Computed values

r²SCAN+rVV10 run on 180° DW on (31-40) in wurtzite-type MgS, IDB* wall with one kink per 3.5 unit cells, moving by kink propagation, -3% biaxial strain in the basal plane finished: mean bond length of Mg (inside a domain) = 2.419 Å, mean bond length of Mg (at the wall) = 2.412 Å, mean bond length of Mg (at the moving wall's transition state) = 2.409 Å